Simulation summary

- CoNi5 (P4/mmm): BLYP calculated band gap 0.00 eV
- SrYZn2Ga2 (C2/m, no. 12), tantalum dopant on a strontium site, 1/4 substitution: BLYP density of electronic states g(E) within roughly 0.4 eV on either side of the Fermi level 0.374 states/eV per atom
- CdO(0001) (P6_3/m, no. 176), slab thickness = 5.6 Å: hybrid DFT (HSE06) calculated band gap 2.36 eV [lab value: bulk CdO (Fm-3m): optical gap = 2.1 eV (mostly optical values, may exceed electronic gap)]
- Ca2Pt3InAl4 (P-4m2), Zn substituting for In, 1 in 4: DFT-LDA density of electronic states g(E) within roughly 0.4 eV on either side of the Fermi level 0.476 states/eV per atom
- TiTaCu (P4/nmm, no. 129): r2SCAN+D3(BJ) V/N 15.2 Å3/atom
- Zr3Co2Ga4 (P-6, no. 174), manganese dopant on a cobalt site (next to 3 Ga and 6 Zr), 1/6 substitution: mBEEF density of electronic states g(E) within roughly 0.4 eV on either side of the Fermi level 0.439 states/eV per atom
- Mn6N (C2/m, no. 12): DFT (r2SCAN) density of electronic states g(E) within roughly 0.4 eV on either side of the Fermi level 1.105 states/eV per atom
- Hf2RhAu3(110) (P4mm, no. 99), slab thickness = 7.4 Å: DFT (r2SCAN) surface energy 1.47 J m-2
- D022 MoNi3(100), slab thickness = 3.5 Å: HISS (remark: doubtful: it includes the strain energy of another functional's geometry) surface energy 2.83 J m-2
- SrCuMnSe3(010) (P2_1/m, no. 11), slab thickness = 3.9 Å: PBEsol+DMFT maximum long-time d-shell magnetic moment in the paramagnetic phase 3.838 Bohr magnetons, largest instantaneous d-electron local moment 3.971 Bohr magnetons
- Sc2Co6B (Fm-3m, no. 225), neutral scandium vacancy defect, 36-atom supercell, referenced to the pure elements: DFT (PBEsol) (remark: doubtful: the cells may be in different spin or electronic states, so their differences needn't come from the stated change) formation enthalpy 4.14 eV
- NiPtO3 (R-3, no. 148): DFT (PBEsol) (remark: not the ground state) elastic Debye temperature θ_D 423.2 K
- famatinite-type Cu3SbSe4, lithium dopant on a copper site (site 1 of 2), 1/12 substitution: PET-OMat-S (machine-learned potential) energy of substitution -1.50 eV
- MnPt3(0001) (P6_3/mmc, no. 194), slab thickness = 6.7 Å: DFT (r2SCAN) (remark: doubtful) spin polarisation near the Fermi level -16.84 %
- Be2HgZnSe4(010) (Cm, no. 8), slab thickness = 9.7 Å: PBEsol+D3(BJ) EA 3.97 eV
- RuPtZnAl (F-43m, no. 216): r2SCAN+SOC formation enthalpy -0.66 eV/atom
- VPd12 (Im-3): DFT (PBEsol) density of electronic states g(E) within roughly 0.4 eV on either side of the Fermi level 1.228 states/eV per atom, Hill-averaged shear modulus G_H 57.94 GPa, E_Hill 157.8 GPa, single-crystal elastic constant C11 284.1 GPa, single-crystal elastic constant C12 143.4 GPa, single-crystal elastic constant C44 50.89 GPa
- MnFe3Co3 (Fmm2, no. 42): DFT (PBEsol) compression modulus 215 GPa
- Tl2MnBr4Cl2 (I4/mmm, no. 139): DFT (r2SCAN) maximum site-projected spin moment 3.095 Bohr magnetons
- KMgAuSe2 (P2/c, no. 13): mBJ calculated width of the largest electronic gap close to E_F 3.134 eV, calculated electronic gap between occupied and empty levels 3.134 eV
- double perovskite Ca2FeSbO6, manganese dopant on an iron site, 1/4 substitution: r2SCAN+rVV10 (remark: not the ground state; doubtful: it includes the strain energy of another functional's geometry) energy of substitution -0.92 eV
- Ag2CuSn(100) (Pmmn, no. 59), slab thickness = 6.9 Å: DFT (r2SCAN) surface energy 0.77 J m-2
- Co2NiAgAl4 (Cmmm, no. 65), neutral aluminum on the nickel site, supercell size: 32 atoms: HSE03 density of electronic states g(E) within roughly 0.4 eV on either side of the Fermi level 0.337 states/eV per atom
- Cs2Cu2SSe (Amm2, no. 38), neutral copper on the sulfur site, 36-atom supercell, referenced to the pure elements: DFT-LDA (remark: doubtful: it includes the strain energy of another functional's geometry) formation enthalpy 4.94 eV